Formula	Space group	System	Method	Smallest-magnitude principal value of the ¹⁷O hyperfine tensor [MHz]	¹⁷O A-tensor eigenvalue of intermediate magnitude [MHz]	Oxygen-17 hyperfine interaction tensor eigenvalue farthest from zero [MHz]	A$_{iso}$^core(¹⁷O) [MHz]
monoclinic Ga$_{2}$O$_{3}$	-	Li–N complex (Li$_\text{Ga}$–N$_\text{O}$), charge +2, spin 1/2, on the Ga site with 4 O at a mean 1.84 Å and the O site with 3 Ga at a mean 1.87 Å, about C1 symmetry, nucleus: O with 1 N at 1.33 Å and 2 Ga at 2.17 to 2.22 Å, 1.33 Å from the atom with the most spin	HSE06 hybrid DFT	2.15	5.01	-92.3	24.6
α-quartz SiO2	P3221	Hf on Si's site next to S on O's site, charge +1, spin 1/2, about C1 symmetry, nucleus: O with 1 Si at 1.61 Å and 1 Hf at 1.89 Å, 2.9 Å from the atom with the most spin	HSE06 hybrid DFT	-1.10	-1.20	-9.90	2.17